r2SCAN predicts that the monoclinic Na3PtO4(0 2 1) surface (P2/c, #13) has a surface energy of 0.90 J/m².
r2SCAN predicts that monoclinic CeTh7O16 (C2/m, #12) (remark: without LO-TO splitting) has a top optical phonon of 590 cm⁻¹.